Computed values

Within GGA-PBEsol, ordered MnCo4Al0.5In2.5 [P2/m] is found to have a V/N of 13.3 A^3/atom.
the Al2MnCr(110) surface [P4mm] (slab thickness = 6.1 Å) was studied in optB86b-vdW (remark: doubtful: it includes the strain energy of another functional's geometry), where its γ_surf equals 1.98 J/m².
Within r²SCAN, MgBaN4 [C2] is found to have a V/N of 15.3 A^3/atom.
Within optB88-vdW, BiLa4As2Se [P2/m] is found to have an electronic DOS in a window of about ±0.4 eV centered on the Fermi energy of 0.300 states/eV per atom.
Within MACE-MPA-0 (machine-learned potential), an indium dopant on a lead site in Sn2PbS3 [P-3m1] (1 out of 4) is found to have an energy of substitution of 0.36 eV.
Within MS1, a (001) film of NbGaF6 (about 13 Å thick (on the ordered crystal's own axes)) is found to have an IP of 7.40 eV.
the InHf2N(11-20) surface [R3m] (slab thickness = 8.0 Å) was studied in GGA-PBEsol, where its calculated bandgap energy equals 0.00 eV.
the Sn2LaLi(001) surface [Cmcm] (slab thickness = 11.3 Å) was studied in SevenNet-l3i5 (machine-learned potential), where its γ_surf equals 0.48 J/m².
Within r²SCAN, B substituting for Ge in clinopyroxene MgGeO3 [C2/c] (1 in 8) is found to have a net spin magnetization integrated over the cell of 1 Bohr magnetons and a maximum local spin moment of 0.622 Bohr magnetons.
Within r²SCAN, Cu4Sc2Lu2O4Se3S [I4mm] is found to have a V/N of 15.1 A^3/atom.
Within r2SCAN+SOC, ordered Sn0.25Ge0.75 [Pmm2] is found to have an electronic DOS in a window of about ±0.2 eV centered on the Fermi energy of 0.032 states/eV per atom.
Within r²SCAN, a molybdenum dopant on a technetium site in TcCa2LiH6 [Fm-3m] (1 out of 4) (remark: doubtful: the run may have ended in a false, metastable or unconverged electronic or spin state) is found to have a calculated largest Eg near the Fermi energy of 1.651 eV and a calculated energy separation between the highest filled and lowest empty states of 0.000 eV.
CuSn2GaO4 [C2/m] was studied in HSE, where its calculated minimum direct band gap equals 2.390 eV.
The (100) surface of Mo5Ag [P2/m] (8.0 Å film) was studied in HSE, where its work function equals 3.96 eV.
An aluminum dopant on a copper site in orthorhombic lanthanum copper oxide (1 out of 4) was studied in r²SCAN, where its energy of substitution equals -5.30 eV.
Within r²SCAN, a platinum dopant on a silver site in Al5Ga2Ag [C2/m] (1 out of 4) is found to have a unit-cell parameter a of 7.940 Å, a b lattice parameter of 8.113 Å, a lattice constant c of 5.620 Å, an avg. dopant–NN distance (12 neighbors) of 2.791 Å and a volume change per atom of -1.452 %.
Neutral ruthenium on the platinum site in AlCu2Pt4Ru [P4/mmm] (32 atoms per supercell, pure elements as reference) was studied in r2SCAN+SOC (remark: doubtful: it includes the strain energy of another functional's geometry), where its formation energy equals 0.51 eV.
Within r²SCAN, ReTaSi [P31m] is found to have a unit-cell parameter a of 6.830 Å and a lattice constant c of 3.283 Å.
the SnHfSc(100) surface [P4/nmm] (slab thickness = 6.3 Å) was studied in GGA-PBEsol, where its electronic DOS in a window of about ±0.2 eV centered on the Fermi energy equals 1.282 states/eV per atom.
Within r²SCAN, AgCu3Ge2S6 [P1] is found to have an electronic DOS in a window of about ±0.4 eV centered on the Fermi energy of 0.116 states/eV per atom and an energy of mixing ΔE_mix (reference states: Cu2GeS3 and Ag2GeS3, both in space group Imm2) of 8.811 meV/atom.
The (100) surface of Sr2Ca2SbBiO [I4mm] (11.9 Å film) was studied in LDA (remark: doubtful: it includes the strain energy of another functional's geometry), where its γ_surf equals 1.00 J/m².
The (110) surface of YB6 [Pm-3m] (8.6 Å film) was studied in HSE, where its electronic DOS in a window of about ±0.2 eV centered on the Fermi energy equals 0.215 states/eV per atom.
Within rev-vdW-DF2, ordered SnTe0.125S0.875 [Cm] is found to have an electron band mass of 0.24 m0.
Within PET-MAD-S 1.6 (machine-learned potential), ordered RbAgCd0.5Hg0.5Se2 [C222] is found to have an enthalpy of formation of -0.71 eV per atom.
Within HISS, the CdBaOS(11-20) surface [P63mc] (slab thickness = 6.3 Å) is found to have a calculated bandgap energy of 3.58 eV.
Within GGA-PBEsol, a boron dopant on a carbon site in Hf2MgC [R3m] (1 out of 7) is found to have an energy of substitution of 1.12 eV.
A lead dopant on an antimony site in Pd6YSb [P4/mmm] (1 out of 4) was studied in GGA-PBEsol, where its electronic DOS in a window of about ±0.4 eV centered on the Fermi energy equals 0.395 states/eV per atom.
the ZnV2N(10-10) surface [P63/mmc] (slab thickness = 7.4 Å) was studied in HISS, where its work function equals 4.30 eV.
The (010) surface of Nb4Ru5Co [C2/m] (8.4 Å film) was studied in r²SCAN, where its γ_surf equals 2.64 J/m².
ordered Zr0.5Ti0.5NbN2 [P3m1] was studied in PET-OMat-S (machine-learned potential), where its bulk elastic modulus equals 277 GPa.
Within LDA, K2CdSiTe4 [I-42m] is found to have a hole effective mass mh* harmonically averaged over directions of 0.966 m0.
Within HSE, a ruthenium dopant on a cobalt site (9-fold site) in Sn7Co5 [I4mm] (1 out of 15) is found to have an electronic DOS in a window of about ±0.4 eV centered on the Fermi energy of 0.355 states/eV per atom.